Calculated properties

| compound | space group | functional | magnetic moment per atom [μB per atom] |
|---|---|---|---|
| Al2Mo3O12 | R-3c, #167 | r2SCAN+U | 0.0 |
| Cs5K5Te2Se3 | R3m, #160 | PBE | 0.0 |